Simulation summary

Compound  Space group  Case  Functional  Theoretical lowest direct bandgap [eV]
CsKPtCl3Br3  R3m  (11-20) surface, 3.7 Å film  PBE  2.027
CdHgTe2  P3m1  (11-20) surface, 4.5 Å film  LDA  1.885